Computed values

crystal	space group	case	method	remark	result
reaction in which water breaks the Si-F bond of aqueous Si(OH)2F-F	-	associative mechanism, in pure water, 3 extra water molecules treated explicitly	ωB97M-V/SMD//B3LYP-D4	this method missed its lab check	electronic energy change on forming the reactant complex from the isolated reactants -44.1 kJ mol⁻¹; TS1 electronic energy relative to the free reactants (Si-O bond forms) -29.3 kJ mol⁻¹; electronic energy of intermediate 1 (adduct) referenced to the infinitely separated reactants -36.0 kJ mol⁻¹; ΔE(TS2, H transfer) relative to separated reactants -22.6 kJ mol⁻¹; electronic energy of the adduct intermediate IM2 with respect to the separated reactants -37.0 kJ mol⁻¹; electronic energy of the third transition state relative to the separated reactants (Si-F breaks and 2 H transfers) -1.9 kJ/mol
clean TiN(100) surface	-	tricarbonyl(trimethylenemethane)ruthenium adsorbed on a full inhibitor layer of thiophene (bound by thiophene → C4H3S* + ½ H2; 3.9 per nm²), less one molecule per cell,, 1.78 nm² supercell	optB88-vdW//r2SCAN+rVV10	not checked against measurements	ΔE_ads for the molecularly adsorbed state (negative = stable) -1.31 eV
beta-Ga2O3	C2/m	Mg on Ga's site next to interstitial H, in its lowest form at each charge	HSEsol	not checked against measurements	relaxation volume for q = +1, EF at the VBM 5.3 Å3; relaxation volume at charge +1, Fermi level at the bottom of the conduction band 12.4 Å3
pristine W(110)	-	inhibitor layer of N,N-dimethylaniline (bound by PhNMe2 → C8H10N* + ½ H2), 1.48 nm² supercell	rev-vdW-DF2//r2SCAN+rVV10	r2SCAN+rVV10 missed its lab check on layers' densities and losses; its electronic state is in doubt	differential reaction energy per molecule between coverages of 2 and 2.7 nm⁻² 1.24 eV
a-In–Ga–Zn–O with cation ratio In:Ga:Zn = 4:2:3	-	O atom (bonded to 2 In and 1 Ga; 3.60 Å from the defect) at an O vacancy holding one H (charge -1; as H on metal; the missing O was bonded to 1 In, 1 Ga and 2 Zn; nearest metals Zn at 1.6 Å, In at 2.0 Å, In at 2.2 Å, Zn at 2.3 Å and Ga at 3.0 Å)	LAK on r2SCAN geometries	such values missed their lab check; a learned potential made the glass; it may ionize in a larger cell; metals trap two of the electrons, and in HSE06 such forms are almost never as stable as charge +1; the sign means little, as η is near 1	¹⁷O QCC (C_Q) -4.90 MHz
gas-phase electron-impact dissociative ionization e + CCl2I → CClI⁺ + Cl + 2e	-	-	r2SCAN-D4//ωB97X-D3(BJ)	not checked against measurements	0 K thermochemical threshold energy 11.52 eV
ZrSi2	Cmcm	zirconium displaced off-center from the silicon lattice site, Si 4c site with nearest-neighbor Si at 2.39 Å	r2SCAN + defect scattering theory	not checked against measurements	direction-averaged residual resistivity per atomic percent in the dilute limit 28.7 μΩ cm per at.%; residual resistivity increase per at.% of defects along [100], dilute limit 22.7 μΩ cm per at.%; specific residual resistivity along the b axis (dilute limit) 43.4 μΩ cm per at.%; out-of-plane (c-axis) residual resistivity per at.%, dilute limit 19.9 μΩ cm per at.%
a-InGaZnO4 (low density, 5.53 g/cc)	-	Zn atom (bonded to 4 O; 3.45 Å from the defect) at an O vacancy holding one H (charge +1; as H on metal; the missing O was bonded to 1 Ga and 2 Zn; nearest metals Ga at 1.7 Å, Zn at 1.8 Å, Zn at 2.4 Å, Zn at 3.3 Å and Zn at 3.4 Å)	r²SCAN	not checked against measurements; a learned potential made the glass; without the cell's charged background, about 0.2 eV higher per unit of positive charge; with the core hole its sign may differ	initial-state chemical shift of the Zn 1s binding energy from its mean in the defect-free film 0.12 eV; initial-state Zn 1s core-level shift (CLS) from the same atom's binding energy in the pristine structure 0.33 eV